## W (Pm-3n), dissolved Ti
r²SCAN results
remark: this method missed its lab check on differences between solutes
equilibrium E_a for diffusion via vacancies, from the ground-state site: 6.85 eV

## otherwise H-covered Si(110), band of the rock of SiH2 bonded to C and Ge (mixed with the rock of CH3 bonded to Si; one mode per cell) at the reacting site after the step SiH3CH3(g) → SiH2CH3* + H* (at two bonded surface atoms (bare Ge and bare Ge)), 1.3 nm² cell
GGA-PBEsol results
remark: the product may have lower forms
harmonic wavenumber: 426 cm^-1

## ordered AlSb₀.₇₅As₀.₂₅ (P-43m), Bi substituting for Al, ordered alloy
DD-RSH-CAM results
r_min(Bi–As), charge state q = +2: 2.74 Å
bismuth displacement from the lattice site in the +2 charge state: 0.07 Å

## clean Si₀.₅Ge₀.₅(100)-p(2×2) with buckled dimers, Cl atom (bonded to Ta, and to Si of the surface) of intact adsorbed TaCl5, adsorbed at an areal density of 0.82/nm²
HSE06 ΔSCF on r2SCAN+rVV10 geometries results
remark: its lab check passed, but had no case like this; one random arrangement of the alloy; partly dissociated, with a bond stretched by over 18%
E_B(Cl 2p3/2) (adsorbate-free surface E_vac = 0, calibrated to one experimental line): 204.21 eV

## InF₃ (01-12) surface, ligand transfer F* + AlCl(CH3)2 → Cl* + AlF(CH3)2, which hands Cl to a top In atom (originally bonded to 6 F; already with 1 Cl in place of as many F), 1.17 nm² surface cell
RPBE//r2SCAN+rVV10 results
remark: not checked against measurements; other bonds change too
reaction energy from the deepest bound state found to the separated products: 1.33 eV

## amorphous phase of In-Ga-Zn-O with 2:3:1 cation stoichiometry, 102 O atoms, quenched structure 3, no defects
r²SCAN results
remark: not checked against measurements; a learned potential made the glass
σ of the initial-state O 1s CLS over atoms: 0.37 eV
lowest O 1s binding energy relative to the mean over O atoms (initial state): -0.82 eV
largest upward shift of the O 1s core-level binding energy from its site-averaged value (initial-state model): 0.82 eV

## interstitial H near the interface of HfSiO4 on Si(001), 0.1 Å into the Si from interface 2, the lower (001) face of Si against HfSiO4, bonded to 1 O at charge +1, bonded to 1 Si at charge -1, Fermi level at the VBM of Si, against H2 molecules
HISS results
remark: one site in one model; its rebonding leaves an atom further out short of a bond; not checked against measurements
E^f (q = 0): 1.37 eV
E^f (q = -1): 2.19 eV

## bare WC(0001), ending in W, ordered monolayer of the carboxylic acid C13H26O2 (R-COOH → RCOO* + ½ H2, R = dodecyl), coverage 4.55 molecules nm⁻², 1 per surface cell
rev-vdW-DF2 results
remark: this kind of calculation missed its lab check; such tilts were far too large; a carboxylate has bent over, and binds through its carbon too
polar angle of the tail axis measured from the substrate normal: 37 °

## wurtzite GaN, Li substituting for Ga neighboring Sn substituting for Ga, charge 0, spin 1/2, about C1 symmetry, nucleus: Ga with 4 N at 1.94 to 1.95 Å, 3.51 Å from the atom with the most spin
HSE results
nuclear quadrupole coupling constant (NQCC) of gallium-69: 1.24 MHz
η_Q: 0.63
integrated spin magnetization in the atom's Voronoi volume: -0.002 electrons
N_s↑ − N_s↓ in the atom's PAW sphere: -0.001 electrons
N_p↑ − N_p↓ in the atom's PAW sphere: -0.001 electrons

## amorphous HfO2 on amorphous InGaZnO4, interstitial H (charge +1; 5.8 Å into the amorphous InGaZnO4 from the interface; nearest its centre are H at 0.0 Å, O at 1.0 Å and O at 1.8 Å) in a stack
PBEsol on HSE06 geometries results
remark: atoms' shifts narrowly missed their lab check; one small model of the interface
defect-induced initial-state O 1s CLS of a single atom at 3.3 Å from the centre of the defect: 0.38 eV
defect-induced initial-state Ga 2p CLS of a single atom at 3.4 Å from the centre of the defect: 0.18 eV
defect-induced initial-state O 1s CLS of a single atom at 3.4 Å from the centre of the defect: 0.18 eV
defect-induced initial-state O 1s CLS of a single atom at 3.7 Å from the centre of the defect: 0.33 eV

## amorphous gallium zinc oxide with an atomic Ga:Zn ratio of 2:1, O atom (bonded to 2 Ga and 1 Zn; 2.94 Å from the defect) at an O vacancy (charge 0; the missing O was bonded to 2 Ga and 1 Zn; nearest metals Ga at 1.4 Å, Ga at 1.5 Å, Zn at 2.1 Å, Zn at 3.1 Å and Ga at 3.1 Å)
r²SCAN results
remark: such values missed their lab check; a learned potential made the glass
C_Q(¹⁷O): 4.34 MHz
asymmetry parameter η of the electric field gradient tensor: 0.59

## hydroxylated α-Al2O3(0001), with 15.3 bridging OH per nm², N atom (in a molecule with no bond to the surface; bonded to 2 C and Ta; N-C 1.44 to 1.45 Å, N-Ta 2.03 Å; one of 4 alike) of intact adsorbed Ta(NMe2)5, coverage 0.73 per nm²
r2SCAN ΔSCF on r2SCAN+rVV10 geometries results
remark: its lab check passed, but had no case like this
E_B(N 1s) (adsorbate-free surface E_vac = 0, calibrated to one experimental line): 402.00 eV